Calculated properties

formula  system  theory  remark  result
single gas-phase pair of neutral Cr and Cs atoms  lowest electronic state found, the interaction energy over the bare nuclei's repulsion  scalar-relativistic r²SCAN  not checked against measurements  screening function at an interatomic distance of 1.3 Å 0.00349; screening function at an interatomic distance of 1.4 Å 0.00255; screening function at an interatomic distance of 1.5 Å 0.00187; screening function at an interatomic distance of 1.6 Å 0.00138; screening function at an interatomic distance of 1.8 Å 0.000727; screening function at an interatomic distance of 2 Å 0.000380
single gas-phase pair of neutral Na and Os atoms  lowest electronic state found, the interaction energy over the bare nuclei's repulsion  scalar-relativistic r²SCAN  not checked against measurements; lacks spin-orbit coupling, which matters here  screening function at an interatomic distance of 0.9 Å 0.0113; screening function at an interatomic distance of 1 Å 0.00804; screening function at an interatomic distance of 1.1 Å 0.00566; screening function at an interatomic distance of 1.2 Å 0.00398; screening function at an interatomic distance of 1.3 Å 0.00277; screening function at an interatomic distance of 1.4 Å 0.00193
single gas-phase pair of neutral Ar and Cs atoms  lowest electronic state found, the interaction energy over the bare nuclei's repulsion  scalar-relativistic r²SCAN  not checked against measurements  screening function at an interatomic distance of 2 Å 0.00112; screening function at an interatomic distance of 2.2 Å 0.000660; screening function at an interatomic distance of 2.4 Å 0.000377; screening function at an interatomic distance of 2.6 Å 0.000210; screening function at an interatomic distance of 2.8 Å 0.000114; screening function at an interatomic distance of 3 Å 6.12e-05
an isolated pair of neutral He and O atoms  lowest electronic state found, the interaction energy over the bare nuclei's repulsion  scalar-relativistic r²SCAN  not checked against measurements  screening function at an interatomic distance of 0.05 Å 0.745; screening function at an interatomic distance of 0.07 Å 0.673; screening function at an interatomic distance of 0.1 Å 0.586; screening function at an interatomic distance of 0.125 Å 0.526; screening function at an interatomic distance of 0.15 Å 0.472; screening function at an interatomic distance of 0.2 Å 0.378
single gas-phase pair of neutral Al and Mn atoms  lowest electronic state found, the interaction energy over the bare nuclei's repulsion  scalar-relativistic r²SCAN  not checked against measurements  screening function at an interatomic distance of 0.45 Å 0.0874; screening function at an interatomic distance of 0.5 Å 0.0716; screening function at an interatomic distance of 0.6 Å 0.0503; screening function at an interatomic distance of 0.7 Å 0.0370; screening function at an interatomic distance of 0.8 Å 0.0271; screening function at an interatomic distance of 0.9 Å 0.0190
an isolated pair of neutral Te and Tl atoms  lowest electronic state found, the interaction energy over the bare nuclei's repulsion  scalar-relativistic r²SCAN  not checked against measurements  screening function at an interatomic distance of 0.4 Å 0.0594; screening function at an interatomic distance of 0.45 Å 0.0469; screening function at an interatomic distance of 0.5 Å 0.0379; screening function at an interatomic distance of 0.6 Å 0.0256; screening function at an interatomic distance of 0.7 Å 0.0174; screening function at an interatomic distance of 0.8 Å 0.0120
single gas-phase pair of neutral Cs and Re atoms  lowest electronic state found, the interaction energy over the bare nuclei's repulsion  scalar-relativistic r²SCAN  not checked against measurements; lacks spin-orbit coupling, which matters here  screening function at an interatomic distance of 1.2 Å 0.00280; screening function at an interatomic distance of 1.3 Å 0.00200; screening function at an interatomic distance of 1.4 Å 0.00142; screening function at an interatomic distance of 1.5 Å 0.00101; screening function at an interatomic distance of 1.6 Å 0.000711; screening function at an interatomic distance of 1.8 Å 0.000334
single gas-phase pair of neutral Mg and Os atoms  lowest electronic state found, the interaction energy over the bare nuclei's repulsion  scalar-relativistic r²SCAN  not checked against measurements  screening function at an interatomic distance of 0.25 Å 0.164; screening function at an interatomic distance of 0.3 Å 0.125; screening function at an interatomic distance of 0.35 Å 0.0980; screening function at an interatomic distance of 0.4 Å 0.0780; screening function at an interatomic distance of 0.45 Å 0.0627; screening function at an interatomic distance of 0.5 Å 0.0505
single gas-phase pair of neutral H and Hg atoms  lowest electronic state found, the interaction energy over the bare nuclei's repulsion  scalar-relativistic r²SCAN  not checked against measurements  screening function at an interatomic distance of 1.3 Å 0.00127; screening function at an interatomic distance of 1.4 Å 0.000256; screening function at an interatomic distance of 1.5 Å -0.000394; screening function at an interatomic distance of 1.6 Å -0.000778
an isolated pair of neutral C and Cd atoms  lowest electronic state found, the interaction energy over the bare nuclei's repulsion  scalar-relativistic r²SCAN  not checked against measurements  screening function at an interatomic distance of 1 Å 0.0108; screening function at an interatomic distance of 1.1 Å 0.00759; screening function at an interatomic distance of 1.2 Å 0.00527; screening function at an interatomic distance of 1.3 Å 0.00355; screening function at an interatomic distance of 1.4 Å 0.00228; screening function at an interatomic distance of 1.5 Å 0.00135
single gas-phase pair of neutral C and Ge atoms  lowest electronic state found, the interaction energy over the bare nuclei's repulsion  scalar-relativistic r²SCAN  not checked against measurements  screening function at an interatomic distance of 0.9 Å 0.0152; screening function at an interatomic distance of 1 Å 0.0101; screening function at an interatomic distance of 1.1 Å 0.00624; screening function at an interatomic distance of 1.2 Å 0.00337; screening function at an interatomic distance of 1.3 Å 0.00132; screening function at an interatomic distance of 1.4 Å -7.82e-05
single gas-phase pair of neutral Cu and Xe atoms  lowest electronic state found, the interaction energy over the bare nuclei's repulsion  scalar-relativistic r²SCAN  not checked against measurements  screening function at an interatomic distance of 0.7 Å 0.0228; screening function at an interatomic distance of 0.8 Å 0.0157; screening function at an interatomic distance of 0.9 Å 0.0107; screening function at an interatomic distance of 1 Å 0.00728; screening function at an interatomic distance of 1.1 Å 0.00501; screening function at an interatomic distance of 1.2 Å 0.00349
single gas-phase pair of neutral Ga and I atoms  lowest electronic state found, the interaction energy over the bare nuclei's repulsion  scalar-relativistic r²SCAN  not checked against measurements  screening function at an interatomic distance of 1.3 Å 0.00268; screening function at an interatomic distance of 1.4 Å 0.00189; screening function at an interatomic distance of 1.5 Å 0.00130; screening function at an interatomic distance of 1.6 Å 0.000853; screening function at an interatomic distance of 1.8 Å 0.000258; screening function at an interatomic distance of 2 Å -8.15e-05
single gas-phase pair of neutral Y and Hg atoms  lowest electronic state found, the interaction energy over the bare nuclei's repulsion  scalar-relativistic r²SCAN  not checked against measurements  screening function at an interatomic distance of 0.35 Å 0.0821; screening function at an interatomic distance of 0.4 Å 0.0647; screening function at an interatomic distance of 0.45 Å 0.0510; screening function at an interatomic distance of 0.5 Å 0.0403; screening function at an interatomic distance of 0.6 Å 0.0264; screening function at an interatomic distance of 0.7 Å 0.0180
single gas-phase pair of neutral Cu and Se atoms  lowest electronic state found, the interaction energy over the bare nuclei's repulsion  scalar-relativistic r²SCAN  not checked against measurements  screening function at an interatomic distance of 1.2 Å 0.00302; screening function at an interatomic distance of 1.3 Å 0.00194; screening function at an interatomic distance of 1.4 Å 0.00118; screening function at an interatomic distance of 1.5 Å 0.000635; screening function at an interatomic distance of 1.6 Å 0.000251; screening function at an interatomic distance of 1.8 Å -0.000200
single gas-phase pair of neutral Li and Cr atoms  lowest electronic state found, the interaction energy over the bare nuclei's repulsion  scalar-relativistic r²SCAN  not checked against measurements  screening function at an interatomic distance of 0.07 Å 0.615; screening function at an interatomic distance of 0.1 Å 0.519; screening function at an interatomic distance of 0.125 Å 0.457; screening function at an interatomic distance of 0.15 Å 0.407; screening function at an interatomic distance of 0.2 Å 0.324; screening function at an interatomic distance of 0.25 Å 0.257
single gas-phase pair of neutral Al and Rh atoms  lowest electronic state found, the interaction energy over the bare nuclei's repulsion  scalar-relativistic r²SCAN  not checked against measurements  screening function at an interatomic distance of 0.2 Å 0.252; screening function at an interatomic distance of 0.25 Å 0.193; screening function at an interatomic distance of 0.3 Å 0.152; screening function at an interatomic distance of 0.35 Å 0.123; screening function at an interatomic distance of 0.4 Å 0.101; screening function at an interatomic distance of 0.45 Å 0.0814
single gas-phase pair of neutral La and Ir atoms  lowest electronic state found, the interaction energy over the bare nuclei's repulsion  scalar-relativistic r²SCAN  not checked against measurements  screening function at an interatomic distance of 0.9 Å 0.00743; screening function at an interatomic distance of 1 Å 0.00504
single gas-phase pair of neutral Kr and Rh atoms  lowest electronic state found, the interaction energy over the bare nuclei's repulsion  scalar-relativistic r²SCAN  not checked against measurements  screening function at an interatomic distance of 0.7 Å 0.0236; screening function at an interatomic distance of 0.8 Å 0.0167; screening function at an interatomic distance of 0.9 Å 0.0117; screening function at an interatomic distance of 1 Å 0.00804; screening function at an interatomic distance of 1.1 Å 0.00555; screening function at an interatomic distance of 1.2 Å 0.00385
an isolated pair of neutral Ar and Se atoms  lowest electronic state found, the interaction energy over the bare nuclei's repulsion  scalar-relativistic r²SCAN  not checked against measurements  screening function at an interatomic distance of 0.5 Å 0.0672; screening function at an interatomic distance of 0.6 Å 0.0446; screening function at an interatomic distance of 0.7 Å 0.0316; screening function at an interatomic distance of 0.8 Å 0.0235; screening function at an interatomic distance of 0.9 Å 0.0176; screening function at an interatomic distance of 1 Å 0.0130
single gas-phase pair of neutral Fe and Ba atoms  lowest electronic state found, the interaction energy over the bare nuclei's repulsion  scalar-relativistic r²SCAN  not checked against measurements  screening function at an interatomic distance of 0.7 Å 0.0223; screening function at an interatomic distance of 0.8 Å 0.0153; screening function at an interatomic distance of 0.9 Å 0.0103; screening function at an interatomic distance of 1 Å 0.00688; screening function at an interatomic distance of 1.1 Å 0.00462; screening function at an interatomic distance of 1.2 Å 0.00310
an isolated pair of neutral Mn and Kr atoms  lowest electronic state found, the interaction energy over the bare nuclei's repulsion  scalar-relativistic r²SCAN  not checked against measurements  screening function at an interatomic distance of 1.2 Å 0.00472; screening function at an interatomic distance of 1.3 Å 0.00344; screening function at an interatomic distance of 1.4 Å 0.00252; screening function at an interatomic distance of 1.5 Å 0.00187; screening function at an interatomic distance of 1.6 Å 0.00140; screening function at an interatomic distance of 1.8 Å 0.000750
single gas-phase pair of neutral Sn and I atoms  lowest electronic state found, the interaction energy over the bare nuclei's repulsion  scalar-relativistic r²SCAN  not checked against measurements  screening function at an interatomic distance of 1.4 Å 0.00217; screening function at an interatomic distance of 1.5 Å 0.00157; screening function at an interatomic distance of 1.6 Å 0.00112; screening function at an interatomic distance of 1.8 Å 0.000518; screening function at an interatomic distance of 2 Å 0.000161; screening function at an interatomic distance of 2.2 Å -4.36e-05
an isolated pair of neutral Sc and Ta atoms  lowest electronic state found, the interaction energy over the bare nuclei's repulsion  scalar-relativistic r²SCAN  not checked against measurements  screening function at an interatomic distance of 0.3 Å 0.118; screening function at an interatomic distance of 0.35 Å 0.0916; screening function at an interatomic distance of 0.4 Å 0.0716; screening function at an interatomic distance of 0.45 Å 0.0562; screening function at an interatomic distance of 0.5 Å 0.0446; screening function at an interatomic distance of 0.6 Å 0.0293
single gas-phase pair of neutral He and Zn atoms  lowest electronic state found, the interaction energy over the bare nuclei's repulsion  scalar-relativistic r²SCAN  not checked against measurements  screening function at an interatomic distance of 1.2 Å 0.00792; screening function at an interatomic distance of 1.3 Å 0.00612; screening function at an interatomic distance of 1.4 Å 0.00484; screening function at an interatomic distance of 1.5 Å 0.00390; screening function at an interatomic distance of 1.6 Å 0.00317; screening function at an interatomic distance of 1.8 Å 0.00214
single gas-phase pair of neutral Li and Xe atoms  lowest electronic state found, the interaction energy over the bare nuclei's repulsion  scalar-relativistic r²SCAN  not checked against measurements  screening function at an interatomic distance of 0.8 Å 0.0335; screening function at an interatomic distance of 0.9 Å 0.0256; screening function at an interatomic distance of 1 Å 0.0200; screening function at an interatomic distance of 1.1 Å 0.0159; screening function at an interatomic distance of 1.2 Å 0.0126; screening function at an interatomic distance of 1.3 Å 0.00992
single gas-phase pair of neutral Na and In atoms  lowest electronic state found, the interaction energy over the bare nuclei's repulsion  scalar-relativistic r²SCAN  not checked against measurements  screening function at an interatomic distance of 1.8 Å 0.000993; screening function at an interatomic distance of 2 Å 0.000543; screening function at an interatomic distance of 2.2 Å 0.000223; screening function at an interatomic distance of 2.4 Å 1.22e-05; screening function at an interatomic distance of 2.6 Å -0.000122
single gas-phase pair of neutral He and F atoms  lowest electronic state found, the interaction energy over the bare nuclei's repulsion  scalar-relativistic r²SCAN  not checked against measurements  screening function at an interatomic distance of 0.6 Å 0.0577; screening function at an interatomic distance of 0.7 Å 0.0438; screening function at an interatomic distance of 0.8 Å 0.0348; screening function at an interatomic distance of 0.9 Å 0.0267; screening function at an interatomic distance of 1 Å 0.0196; screening function at an interatomic distance of 1.1 Å 0.0140
an isolated pair of neutral Hf and Pb atoms  lowest electronic state found, the interaction energy over the bare nuclei's repulsion  scalar-relativistic r²SCAN  not checked against measurements  screening function at an interatomic distance of 0.45 Å 0.0413; screening function at an interatomic distance of 0.5 Å 0.0321; screening function at an interatomic distance of 0.6 Å 0.0197; screening function at an interatomic distance of 0.7 Å 0.0127; screening function at an interatomic distance of 0.8 Å 0.00844; screening function at an interatomic distance of 0.9 Å 0.00571
single gas-phase pair of neutral Se and Sr atoms  lowest electronic state found, the interaction energy over the bare nuclei's repulsion  scalar-relativistic r²SCAN  not checked against measurements  screening function at an interatomic distance of 0.3 Å 0.133; screening function at an interatomic distance of 0.35 Å 0.105; screening function at an interatomic distance of 0.4 Å 0.0832; screening function at an interatomic distance of 0.45 Å 0.0670; screening function at an interatomic distance of 0.5 Å 0.0553; screening function at an interatomic distance of 0.6 Å 0.0363
single gas-phase pair of neutral Ti and Cr atoms  lowest electronic state found, the interaction energy over the bare nuclei's repulsion  scalar-relativistic r²SCAN  not checked against measurements; r2SCAN's free Ti atom has a configuration that isn't the lowest in CCSD(T)  screening function at an interatomic distance of 1.4 Å 0.000604; screening function at an interatomic distance of 1.5 Å 0.000176; screening function at an interatomic distance of 1.6 Å -1.55e-05; screening function at an interatomic distance of 1.8 Å -0.000175
single gas-phase pair of neutral Be and Si atoms  lowest electronic state found, the interaction energy over the bare nuclei's repulsion  scalar-relativistic r²SCAN  not checked against measurements  screening function at an interatomic distance of 0.6 Å 0.0828; screening function at an interatomic distance of 0.7 Å 0.0597; screening function at an interatomic distance of 0.8 Å 0.0447; screening function at an interatomic distance of 0.9 Å 0.0346; screening function at an interatomic distance of 1 Å 0.0273; screening function at an interatomic distance of 1.1 Å 0.0215